Relaxed structures from a DFT study of interstitial Ni at the Ga core of the 30° Shockley partial in GaP (F-43m)

They can include metastable forms and reference structures, such as a clean host or a free molecule. Learned potentials proposed many of the starting structures, and made any amorphous part.

The defect in the dipole's cell (Ga288NiP288), relaxed in r2SCAN:
577
Lattice="20.6184 -18.908 0.9328 19.5518 18.908 -0.8187 0 0 15.4207" pbc="T T T"
P 12.017 9.043 -0.34
Ga 27.619 9.831 -0.278
P 16.535 5.894 -0.173
Ga 25.441 6.67 -0.2
P 18.741 9.032 -0.154
P 25.411 9.029 -0.203
Ga 14.265 9.813 -0.215
Ga 20.968 9.814 -0.151
P 14.297 12.175 -0.181
Ga 16.599 3.539 -0.111
Ga 23.288 3.528 -0.096
P 23.223 5.887 -0.147
Ga 18.766 6.673 -0.144
P 20.97 12.174 -0.115
Ga 16.536 12.967 -0.119
Ga 23.19 12.959 -0.144
P 23.214 15.319 -0.07
Ga 21.181 0.383 0.042
P 16.614 15.328 -0.024
Ga 18.848 16.132 -0.007
P 12.471 -0.441 0.141
Ga 14.627 0.397 0.052
Ga 25.812 -2.746 0.237
Ga 12.492 -2.807 0.277
P 28.166 -6.678 0.391
P 30.422 -3.481 0.409
Ga 10.315 -6.058 0.451
Ga 30.411 -5.856 0.501
P 10.345 -3.743 0.456
P 8.069 -6.736 0.57
Ga 5.864 -2.788 0.689
Ga 32.69 -2.704 0.82
P 5.907 -0.41 0.824
Ga 3.759 0.425 0.93
P 39.644 -0.406 1.062
Ga 37.438 0.396 1.117
P 32.867 -0.357 1.232
P 4.058 2.773 1.156
Ga 6.328 3.543 1.22
P 6.384 5.905 1.32
Ga 33.164 3.613 1.445
P 33.198 5.96 1.479
Ga 8.639 6.661 1.502
P 9.214 -0.6 1.616
P 10.985 2.698 1.625
P 30.954 2.885 1.606
Ga 28.756 6.734 1.607
P 28.741 9.079 1.63
Ga 10.897 9.851 1.567
Ga 13.214 3.53 1.733
P 13.162 5.891 1.66
P 26.56 5.898 1.717
Ga 15.403 6.672 1.742
P 15.39 9.033 1.724
Ga 24.3 9.811 1.734
P 17.724 2.746 1.839
P 24.405 2.745 1.834
Ga 19.949 3.529 1.847
Ga 26.616 3.533 1.766
P 19.885 5.887 1.791
Ga 22.109 6.669 1.78
P 22.08 9.028 1.772
Ga 17.625 9.817 1.773
P 17.642 12.179 1.81
P 24.295 12.169 1.765
Ga 19.871 12.968 1.825
P 28.897 -0.405 1.882
Ga 24.54 0.386 1.928
P 19.928 15.329 1.911
Ga 22.151 16.131 1.889
P 15.649 -0.399 2.033
P 22.325 -0.404 1.969
Ga 11.305 0.375 1.995
Ga 17.861 0.391 1.99
P 18.012 -16.142 2.122
Ga 20.234 -15.344 2.091
P 20.227 -3.544 2.107
Ga 15.775 -2.758 2.132
Ga 22.45 -2.761 2.11
P 20.296 -12.983 2.165
Ga 15.863 -12.18 2.222
Ga 22.526 -12.197 2.176
P 15.866 -9.824 2.245
P 22.549 -9.835 2.203
Ga 24.785 -9.054 2.246
Ga 18.087 -9.043 2.203
P 18.064 -6.685 2.187
P 24.776 -6.691 2.22
Ga 20.288 -5.903 2.172
P 13.57 -3.56 2.222
P 26.971 -3.539 2.198
Ga 30.942 0.625 2.243
Ga 13.611 -5.92 2.263
Ga 27.013 -5.9 2.29
Ga 9.19 -2.888 2.308
Ga 29.208 -2.723 2.251
P 29.28 -9.867 2.395
Ga 11.417 -9.073 2.371
P 11.403 -6.723 2.399
P 31.539 -6.68 2.458
Ga 6.956 -5.958 2.51
P 6.975 -3.606 2.562
Ga 7.215 0.392 2.631
Ga 33.789 -5.914 2.66
P 33.839 -3.55 2.736
Ga 36.106 -2.779 2.832
P 2.734 -0.407 2.863
Ga 0.536 0.404 2.919
P 36.34 -0.419 3.03
Ga 34.145 0.359 3.127
P 7.499 2.711 3.135
P 34.248 2.753 3.325
Ga 32.094 6.726 3.425
Ga 9.779 3.445 3.479
Ga 29.884 3.697 3.541
P 9.774 5.834 3.461
P 29.856 6.022 3.534
P 12.017 9.037 3.519
Ga 12.014 6.66 3.565
Ga 25.446 6.681 3.649
Ga 14.259 9.824 3.637
Ga 27.629 9.84 3.573
P 14.35 2.741 3.703
P 27.726 2.755 3.689
Ga 16.589 3.526 3.749
P 16.53 5.885 3.684
P 23.229 5.89 3.705
Ga 18.763 6.669 3.713
P 18.743 9.03 3.701
P 25.416 9.04 3.65
Ga 20.971 9.816 3.705
P 14.281 12.192 3.667
P 20.983 12.179 3.739
Ga 16.523 12.969 3.738
Ga 23.207 12.969 3.71
Ga 27.801 0.37 3.818
P 21.074 2.744 3.783
Ga 23.289 3.53 3.756
P 16.576 15.33 3.829
P 23.262 15.334 3.783
Ga 18.815 16.13 3.847
P 19.003 -0.402 3.908
P 25.604 -0.407 3.898
Ga 14.474 0.392 3.931
Ga 21.211 0.387 3.887
P 21.333 -16.137 4.012
Ga 23.571 -15.34 4.024
Ga 19.108 -2.759 4.024
P 12.23 -0.416 4.039
Ga 16.903 -15.348 4.066
P 16.961 -12.983 4.133
P 23.64 -12.98 4.107
Ga 19.182 -12.195 4.1
P 19.197 -9.833 4.128
Ga 21.425 -9.049 4.127
P 21.408 -6.689 4.108
Ga 16.951 -5.906 4.116
Ga 23.64 -5.908 4.132
P 16.896 -3.548 4.056
P 23.583 -3.55 4.058
Ga 12.439 -2.77 4.137
Ga 25.814 -2.757 4.09
Ga 25.883 -12.199 4.17
P 25.915 -9.833 4.188
Ga 14.757 -9.049 4.184
P 14.736 -6.695 4.175
P 28.171 -6.668 4.245
P 30.443 -3.45 4.247
P 12.544 -9.84 4.267
Ga 28.16 -9.046 4.295
Ga 10.259 -5.899 4.314
Ga 30.414 -5.838 4.342
P 10.221 -3.508 4.327
P 8.06 -6.715 4.425
Ga 5.939 -2.788 4.538
P 6.188 -0.42 4.634
Ga 32.734 -2.737 4.673
Ga 31.008 0.624 4.724
Ga 3.941 0.398 4.752
P 39.582 -0.409 4.934
Ga 37.381 0.397 5.002
P 4.09 2.761 5.002
P 33.059 -0.414 5.076
Ga 6.346 3.533 5.061
P 6.394 5.899 5.164
Ga 33.185 3.609 5.275
P 33.207 5.958 5.332
Ga 8.643 6.663 5.35
P 30.987 2.874 5.417
Ga 10.895 9.859 5.418
P 10.943 2.673 5.506
P 13.151 5.873 5.521
Ga 28.749 6.746 5.48
P 28.738 9.089 5.49
Ga 13.194 3.505 5.599
Ga 26.603 3.544 5.602
P 19.887 5.887 5.646
P 26.553 5.907 5.572
Ga 15.395 6.664 5.595
Ga 22.11 6.668 5.633
P 15.386 9.028 5.572
P 22.079 9.026 5.628
Ga 17.623 9.813 5.625
Ga 24.299 9.807 5.589
P 24.29 12.163 5.626
P 29.061 -0.342 5.722
P 17.729 2.746 5.692
P 24.397 2.747 5.689
Ga 19.952 3.529 5.701
P 17.643 12.175 5.658
Ga 19.873 12.967 5.674
P 19.929 15.329 5.748
Ga 22.155 16.136 5.725
P 15.671 -0.404 5.829
P 22.299 -0.406 5.84
Ga 17.876 0.391 5.81
Ga 24.503 0.388 5.811
Ga 20.223 -15.342 5.948
P 17.997 -16.142 5.98
P 20.291 -12.981 6.021
Ga 22.521 -12.19 6.032
P 18.063 -6.685 6.047
Ga 20.286 -5.904 6.03
P 13.574 -3.565 6.044
P 20.222 -3.546 5.965
P 26.99 -3.518 6.047
Ga 15.777 -2.762 5.972
Ga 22.443 -2.762 5.963
Ga 11.175 0.366 6.045
Ga 15.868 -12.178 6.076
P 15.868 -9.823 6.105
P 22.549 -9.829 6.058
Ga 18.088 -9.043 6.061
Ga 24.786 -9.046 6.104
P 24.783 -6.682 6.075
Ga 13.615 -5.923 6.103
Ga 27.022 -5.885 6.144
Ga 29.23 -2.679 6.087
P 29.281 -9.865 6.247
Ga 11.417 -9.074 6.193
P 11.406 -6.726 6.19
P 31.531 -6.669 6.308
Ga 6.95 -5.969 6.378
Ga 9.158 -2.885 6.377
Ga 33.781 -5.912 6.522
P 6.951 -3.622 6.457
P 33.824 -3.548 6.623
Ga 36.087 -2.768 6.7
P 2.766 -0.4 6.652
Ga 0.561 0.404 6.727
Ga 7.083 0.411 6.686
P 36.274 -0.405 6.927
Ga 34.066 0.418 7.046
P 7.461 2.74 7.013
P 9.156 -0.594 7.063
P 34.236 2.784 7.19
Ga 9.756 3.466 7.348
P 9.766 5.848 7.319
Ga 32.088 6.731 7.275
Ga 29.884 3.614 7.359
P 29.868 5.968 7.375
Ga 12.01 6.667 7.419
P 12.016 9.044 7.371
Ga 27.618 9.834 7.431
P 27.707 2.779 7.531
P 16.535 5.894 7.537
Ga 25.439 6.674 7.508
P 25.41 9.031 7.507
Ga 14.263 9.817 7.488
P 14.292 12.181 7.512
Ga 27.877 0.426 7.611
P 14.374 2.742 7.556
P 21.07 2.741 7.641
Ga 16.599 3.539 7.6
Ga 23.287 3.529 7.614
P 23.222 5.888 7.563
Ga 18.767 6.673 7.567
P 18.741 9.032 7.556
Ga 20.969 9.814 7.56
P 20.971 12.174 7.595
Ga 16.533 12.967 7.587
Ga 23.191 12.959 7.567
P 23.214 15.319 7.64
P 25.663 -0.391 7.724
P 16.601 15.328 7.669
Ga 18.84 16.132 7.694
P 18.964 -0.4 7.772
Ga 14.627 0.397 7.763
Ga 21.179 0.383 7.752
P 21.34 -16.139 7.858
Ga 16.903 -15.345 7.928
Ga 23.578 -15.343 7.867
P 16.881 -3.543 7.913
P 23.581 -3.544 7.905
Ga 19.098 -2.757 7.881
Ga 25.807 -2.746 7.927
P 12.472 -0.44 7.851
P 16.96 -12.981 7.99
P 23.643 -12.982 7.953
Ga 19.182 -12.194 7.958
Ga 25.888 -12.208 8.019
P 19.2 -9.833 7.983
P 25.915 -9.839 8.041
Ga 14.747 -9.046 8.04
Ga 21.428 -9.048 7.983
P 14.722 -6.688 8.033
P 21.413 -6.687 7.963
Ga 16.941 -5.902 7.973
Ga 23.644 -5.903 7.986
Ga 12.493 -2.806 7.988
P 12.526 -9.82 8.121
Ga 28.158 -9.049 8.149
P 28.166 -6.671 8.1
P 30.409 -3.451 8.1
Ga 10.315 -6.057 8.161
Ga 30.406 -5.836 8.197
P 10.346 -3.742 8.168
P 8.068 -6.733 8.28
Ga 5.864 -2.788 8.399
Ga 32.672 -2.707 8.54
P 5.907 -0.41 8.535
Ga 3.759 0.425 8.641
P 39.644 -0.407 8.773
Ga 37.439 0.394 8.833
P 32.874 -0.363 8.934
P 4.058 2.774 8.867
Ga 6.328 3.544 8.931
P 6.384 5.906 9.03
Ga 33.167 3.607 9.147
P 33.201 5.957 9.184
Ga 8.639 6.664 9.212
P 9.215 -0.6 9.327
P 10.986 2.698 9.336
P 30.947 2.916 9.291
Ga 28.754 6.74 9.312
P 28.741 9.084 9.338
Ga 10.894 9.863 9.273
Ga 13.214 3.531 9.444
P 13.162 5.892 9.371
P 26.558 5.906 9.427
P 15.388 9.036 9.43
Ga 24.301 9.811 9.445
P 24.406 2.748 9.544
Ga 26.614 3.544 9.477
P 19.885 5.887 9.502
Ga 15.402 6.675 9.45
Ga 22.11 6.67 9.492
P 22.08 9.029 9.483
Ga 17.624 9.819 9.482
P 17.64 12.181 9.518
P 24.295 12.169 9.476
Ga 19.87 12.969 9.534
P 28.891 -0.392 9.576
Ga 24.534 0.388 9.642
P 17.725 2.746 9.551
Ga 19.949 3.529 9.559
P 19.922 15.33 9.615
Ga 22.147 16.131 9.596
P 15.65 -0.399 9.744
P 22.321 -0.404 9.68
Ga 11.306 0.375 9.705
Ga 17.862 0.392 9.701
P 18.01 -16.144 9.832
Ga 20.232 -15.345 9.801
P 20.229 -3.544 9.816
Ga 15.777 -2.757 9.843
Ga 22.452 -2.76 9.817
P 20.295 -12.984 9.875
Ga 15.864 -12.179 9.931
Ga 22.525 -12.198 9.886
P 22.547 -9.836 9.913
Ga 18.087 -9.043 9.913
P 18.065 -6.685 9.897
P 24.774 -6.692 9.93
Ga 20.289 -5.902 9.882
P 13.572 -3.559 9.933
P 26.938 -3.537 9.889
Ga 29.16 -2.718 9.938
Ga 30.942 0.652 9.87
P 15.867 -9.824 9.955
Ga 24.783 -9.054 9.957
Ga 13.612 -5.919 9.973
Ga 27.01 -5.897 10
Ga 9.19 -2.888 10.019
P 29.279 -9.864 10.104
Ga 11.418 -9.071 10.08
P 11.404 -6.722 10.109
P 31.531 -6.664 10.163
Ga 6.956 -5.958 10.222
P 6.975 -3.606 10.273
Ga 7.215 0.393 10.342
Ga 33.79 -5.931 10.362
P 33.861 -3.57 10.424
Ga 36.121 -2.779 10.538
P 2.733 -0.408 10.573
Ga 0.534 0.403 10.631
P 36.332 -0.419 10.741
Ga 34.127 0.344 10.847
P 7.499 2.712 10.845
P 34.243 2.745 11.035
Ga 32.098 6.727 11.131
Ga 9.779 3.447 11.189
Ga 29.878 3.716 11.237
P 9.774 5.836 11.171
P 29.856 6.036 11.24
P 12.016 9.043 11.225
Ga 12.013 6.664 11.273
Ga 14.26 9.822 11.347
Ga 27.631 9.837 11.286
P 14.35 2.742 11.413
P 27.728 2.761 11.395
P 16.529 5.887 11.393
P 23.23 5.89 11.417
Ga 18.763 6.67 11.423
Ga 25.447 6.681 11.363
P 18.742 9.031 11.411
P 25.417 9.04 11.362
Ga 20.971 9.817 11.415
P 14.284 12.189 11.375
P 20.982 12.18 11.449
Ga 16.526 12.97 11.449
Ga 23.206 12.969 11.421
Ga 27.813 0.374 11.52
P 21.076 2.744 11.494
Ga 16.589 3.528 11.459
Ga 23.291 3.53 11.468
P 16.583 15.331 11.54
P 23.259 15.335 11.492
P 19.005 -0.401 11.62
P 25.61 -0.399 11.606
Ga 14.475 0.392 11.642
Ga 21.212 0.387 11.6
Ga 18.819 16.13 11.556
P 21.331 -16.138 11.723
Ga 23.569 -15.34 11.734
Ga 19.113 -2.758 11.735
P 12.231 -0.416 11.75
Ga 16.899 -15.351 11.775
P 16.96 -12.984 11.843
P 23.639 -12.98 11.817
Ga 19.182 -12.196 11.81
P 19.197 -9.833 11.838
Ga 21.425 -9.05 11.837
P 21.408 -6.689 11.818
Ga 16.953 -5.905 11.826
Ga 23.64 -5.909 11.843
P 16.9 -3.547 11.766
P 23.58 -3.549 11.769
Ga 12.439 -2.77 11.848
Ga 25.807 -2.75 11.791
Ga 25.882 -12.199 11.88
P 25.914 -9.833 11.898
Ga 14.759 -9.048 11.894
P 14.738 -6.693 11.885
P 30.37 -3.437 11.907
P 12.546 -9.839 11.976
Ga 28.158 -9.041 12.003
P 28.176 -6.663 11.953
Ga 10.26 -5.9 12.025
P 10.221 -3.508 12.037
P 8.061 -6.717 12.136
Ga 30.422 -5.817 12.062
Ga 5.936 -2.788 12.248
P 6.187 -0.421 12.344
Ga 31.039 0.77 12.327
Ga 32.878 -2.816 12.397
Ga 3.94 0.398 12.462
P 39.577 -0.408 12.645
Ga 37.375 0.397 12.716
P 4.089 2.761 12.712
Ni 31.029 -1.504 12.846
P 33.067 -0.425 12.817
Ga 6.346 3.533 12.771
P 6.394 5.9 12.873
Ga 33.2 3.623 12.986
P 33.211 5.968 13.041
P 30.986 2.93 13.137
Ga 8.644 6.665 13.059
Ga 10.896 9.863 13.126
P 10.942 2.674 13.216
P 13.15 5.875 13.23
Ga 28.752 6.74 13.197
P 28.74 9.084 13.203
Ga 13.193 3.507 13.308
Ga 26.61 3.54 13.316
P 26.556 5.904 13.285
Ga 15.394 6.665 13.305
Ga 22.111 6.668 13.344
P 15.385 9.029 13.284
P 22.079 9.027 13.338
Ga 17.622 9.814 13.336
Ga 24.299 9.807 13.301
P 24.29 12.163 13.337
P 29.067 -0.364 13.402
P 17.73 2.746 13.402
P 24.402 2.745 13.401
Ga 19.953 3.529 13.411
P 19.887 5.887 13.356
P 17.642 12.176 13.37
Ga 19.873 12.968 13.384
Ga 22.154 16.136 13.436
P 15.671 -0.404 13.54
Ga 17.877 0.391 13.521
Ga 24.511 0.385 13.524
P 19.929 15.33 13.461
P 22.305 -0.405 13.552
P 17.994 -16.141 13.691
Ga 20.22 -15.343 13.659
P 20.289 -12.982 13.731
Ga 22.52 -12.192 13.742
Ga 20.288 -5.903 13.741
P 20.227 -3.545 13.678
Ga 15.778 -2.762 13.682
Ga 22.449 -2.761 13.679
Ga 15.872 -12.173 13.785
P 15.87 -9.818 13.815
P 22.546 -9.832 13.768
Ga 24.783 -9.051 13.814
Ga 18.09 -9.04 13.771
P 18.065 -6.683 13.758
P 24.778 -6.689 13.786
Ga 13.616 -5.923 13.813
P 13.574 -3.565 13.754
P 26.953 -3.536 13.764
Ga 29.176 -2.758 13.838
Ga 11.175 0.366 13.755
Ga 11.418 -9.076 13.903
P 11.406 -6.728 13.9
Ga 27.018 -5.9 13.853
P 29.281 -9.863 13.955
P 31.54 -6.663 14.023
Ga 6.95 -5.97 14.089
Ga 9.157 -2.886 14.087
Ga 33.8 -5.932 14.245
P 6.95 -3.623 14.167
P 33.888 -3.576 14.368
Ga 36.122 -2.765 14.426
P 2.765 -0.4 14.362
Ga 0.56 0.403 14.437
Ga 7.083 0.411 14.396
P 36.259 -0.396 14.639
P 7.461 2.739 14.723
P 9.155 -0.594 14.773
Ga 34.045 0.446 14.77
P 34.239 2.804 14.91
P 9.765 5.848 15.028
Ga 32.089 6.73 14.988
Ga 9.756 3.466 15.058
Ga 29.877 3.6 15.107
P 29.871 5.957 15.093
Ga 12.01 6.666 15.129
P 27.708 2.755 15.243
Ga 27.913 0.393 15.317
P 14.373 2.742 15.266
P 25.68 -0.394 15.434
P 21.071 2.741 15.352
P 18.966 -0.4 15.482
P 21.339 -16.139 15.567
Ga 16.907 -15.338 15.641
Ga 23.578 -15.343 15.577
P 16.882 -3.543 15.624
P 23.586 -3.545 15.626
Ga 19.099 -2.757 15.592
P 16.963 -12.975 15.701
P 23.642 -12.983 15.663
Ga 19.184 -12.191 15.669
Ga 25.887 -12.21 15.729
P 19.201 -9.83 15.694
Ga 21.428 -9.047 15.694
P 14.722 -6.688 15.743
P 21.413 -6.687 15.674
Ga 16.941 -5.902 15.683
Ga 23.645 -5.905 15.698
P 12.525 -9.821 15.832
P 25.915 -9.842 15.751
Ga 14.747 -9.046 15.751
Ga 28.158 -9.054 15.859
